Simulation summary

Within r2SCAN, sudburyite (PdSb) (P63/mmc) is found to have a states at Fermi level with spin-orbit coupling of 0.41 per eV per atom.

Within r2SCAN, ZrTiCu (#123) is found to have a quadrupole coupling size (Ti) of 1.71 MHz and a highest NQR line (Ti) of 0.367 MHz.